First-principles data

formula & symmetry & case & theory & density of states N(E) averaged over approximately EF ± 0.2 eV [states/eV per atom] \\
\hline
(101) tetragonal W2B surface & I4/mcm & 7.2 Å film & LDA & 0.565 \\
HfRu & - & thin (110)-oriented layer, about 11 Å thick & r²SCAN & 0.537 \\
rhombohedral Nb2WMo2 & R-3m & - & r²SCAN+rVV10 & 0.492 \\
(100) orthorhombic Pt2GeSi surface & Pmn21 & 7.3 Å film & GGA-PBEsol & 0.412 \\